ordered Ga$_{0.75}$Al$_{0.25}$N [P$\bar{4}$3m, cubic], under uniaxial strain of +1.6% in the [001] direction by MACE-MPA-0 (machine-learned potential) → strain energy 1.348 meV atom⁻¹, uniaxial tensile stress (negative in compression) 2.440 GPa
VAg$_4$ [C2/m, monoclinic] by PET-OMat-S (machine-learned potential) → B$_0$ 85 GPa
Au$_2$ZnSiTe$_4$ [I$\bar{4}$2m, tetragonal] by LDA+U → mean atomic volume 28.0 Å³/atom
Gd$_2$La$_2$ON$_3$ [Pm, monoclinic] by PBEsol → average distance between O and its 6 nearest neighbours 2.545 Å, average distance between N and its 6 nearest neighbours 2.521 Å
Zr$_2$VN [Immm, orthorhombic] by HISS → computed bandgap energy 0.00 eV
TiSiC$_2$ [R3m, rhombohedral] by PET-OMat-S (machine-learned potential) → lowest Γ-point phonon frequency excluding acoustic modes (imaginary reported as negative) 152.1 cm^-1, lattice thermal conductivity at 300 K, averaged over x, y and z 86.04 W/(m·K), in-plane (⊥ c) lattice thermal conductivity at 300 K 101.8 W/(m·K), κ$_L$ along the c axis at 300 K 54.40 W/(m·K), average lattice thermal conductivity of the isotopically pure crystal at 300 K 93.31 W/(m·K)
face-centered cubic zirconium by PBEsol → a-axis lattice constant 4.466 Å, D$_{calc}$ 6.804 g/cc, average nearest-neighbour interatomic distance 3.158 Å, average distance between Zr and its 12 nearest neighbours 3.158 Å [observed: Zr (α, P63/mmc): density 6.5 g/cm³]
V6AlZn [Pm-3] by HSE06 → density of electronic states g(E) within roughly 0.2 eV on either side of the Fermi level 1.171 states/eV per atom
PdAuNiSn$_2$ [P3m1, trigonal], under biaxial strain of +1% in the (10$\bar{1}$0) plane by optB88-vdW → computed bandgap energy 0.00 eV
LiCu2VSe2S2 [P2] by LDA (remark: doubtful) → hole effective mass (harmonic mean over directions) 0.629 m_0
Pb$_5$SiC$_2$ [R3m, rhombohedral] by PBEsol → density of electronic states g(E) within roughly 0.2 eV on either side of the Fermi level 0.283 states/eV per atom
GaAl$_2$N$_3$ [I4/mmm, tetragonal], at p = 5 GPa by r2SCAN → a-axis lattice constant 2.883 Å, unit cell dimension c 12.25 Å, D$_{calc}$ 5.406 g/cc, average nearest-neighbour interatomic distance 2.009 Å, shortest bond length from N to its first coordination sphere 1.995 Å, maximum distance from N to its first-shell neighbors 2.075 Å